First-principles data

crystal  symmetry  case  method  bulk modulus [GPa]
WMg6  Fm-3m  -  r²SCAN  56
Y6FeAs2  P-62m  -  PBEsol  65
Hf5Se3S  Cm  -  MACE-MPA-0 (machine-learned potential)  83
AgTlO2  R-3m  -  PBEsol  102
K5AuP2  R-3m  -  HSE06  22
Hf2Cu2PbSiAs2  P-4m2  on the lattice of Hf2Cu2GeSiAs2  PET-OMat-S (machine-learned potential)  162
AgNa4Cl5  Immm  -  PET-OMAD-S+D3(BJ) (machine-learned potential)  36
BaCaAg2Te2F2  P4mm  -  PET-MAD-S 1.6 (machine-learned potential)  51